Computed values

formula; space group; functional; mean plasma frequency [eV]
TlPb₄Se₅; I4/mmm; r²SCAN, from the Fermi surface; 2.40
KBa₂Bi₃O₉; P3̄m1; r²SCAN, from the Fermi surface; 3.68
Ca3RhC4; Immm; r²SCAN, from the Fermi surface; 3.53
HfTi₂Sb; P4₂/mmc; r²SCAN, from the Fermi surface; 3.03
Bi4InTe7; P-3m1; r²SCAN+rVV10, from the Fermi surface; 1.12
MoSn2; P6222; r²SCAN+rVV10, from the Fermi surface; 2.47
Sc₅SbTe₄; I4/m; r²SCAN, from the Fermi surface; 4.26
Ni6GeSb; P-6m2; r²SCAN, from the Fermi surface; 4.53
CaAg2Ga; Pnma; r²SCAN, from the Fermi surface; 2.87
PrRu₂Ge₂; I4/mmm; r²SCAN+rVV10, from the Fermi surface; 4.52
KPb4S5; C2/m; r²SCAN+rVV10, from the Fermi surface; 1.90
ZnSe; Fm3̄m; r²SCAN, from the Fermi surface; 2.40
Sr₄LaTi₅O₁₅; C2/m; r²SCAN+rVV10, from the Fermi surface; 2.24
Hf4In5Al; P4/m; r²SCAN, from the Fermi surface; 3.70
Hf₂Si; I4/mcm; r²SCAN, from the Fermi surface; 3.60
Ba₇Bi₃O₂; I4/mmm; r²SCAN+rVV10, from the Fermi surface; 1.78
orthorhombic MnFeP; -; r²SCAN, from the Fermi surface; 1.48
ordered W₀.₅Mo₀.₅; Cmmm; r²SCAN, from the Fermi surface; 7.88
LiHf4Te8; C2/m; r²SCAN, from the Fermi surface; 2.43
Sc₃Sb₂Se; Immm; r²SCAN, from the Fermi surface; 3.63
Cu₃As; Pm3̄m; r²SCAN, from the Fermi surface; 7.54
CoBe₂; I4/mmm; r²SCAN, from the Fermi surface; 5.46
delta-Pd₂Al₃; P3̄m1; r²SCAN, from the Fermi surface; 5.89
Zr₂NiGe₂; C2/m; r²SCAN, from the Fermi surface; 2.62
Hf₂V₂C₃; C2/m; r²SCAN, from the Fermi surface; 3.32
SrCu₂Sb₂; P4/nmm; r²SCAN, from the Fermi surface; 4.71
ordered Hf₀.₅Zr₀.₅S; R3̄m; r²SCAN+rVV10, from the Fermi surface; 8.49
Hf₃NbN₄; R3̄m; r²SCAN, from the Fermi surface; 7.52
Y5SbTe4; I4/mmm; r²SCAN, from the Fermi surface; 3.72
TlHfTe₂; P3̄m1; r²SCAN+rVV10, from the Fermi surface; 3.76
TaGe₂; P6₂22; r²SCAN, from the Fermi surface; 3.84
IrSb₂; P1̄; r²SCAN+D4, from the Fermi surface; 2.04